Calculated properties

| Formula | System | Theory | Remark | Quadrupole coupling C_Q of ⁷¹Ga [MHz] |
|---|---|---|---|---|
| amorphous Ga-Zn-O with Ga:Zn = 5:1 | Ga atom (bonded to 5 O; 3.22 Å from the defect) at interstitial H (charge -1; as a hydroxyl; nearest metals Zn at 2.3 Å, Ga at 2.3 Å, Ga at 2.4 Å, Ga at 2.7 Å and Ga at 3.0 Å) | LAK on r2SCAN geometries | such values missed their lab check; a learned potential made the glass; metals trap two of the electrons; includes a lasting rearrangement of the glass | -14.8 |